Calculated properties

HSE06 on r2SCAN geometries gives an O atom (bonded to 4 Ga; 3.11 Å from the defect) at an O vacancy holding two H (charge +2; as one H on metal and a hydroxyl; the missing O was bonded to 3 Ga; nearest metals Ga at 1.8 Å, Ga at 2.4 Å, Ga at 2.8 Å, Ga at 2.9 Å and Ga at 3.1 Å) in amorphous In-Ga-Zn-O (In:Ga:Zn = 1:4:1) (remark: such values missed their lab check; a learned potential made the glass) a ¹⁷O quadrupole coupling constant (C_Q) of -2.40 MHz.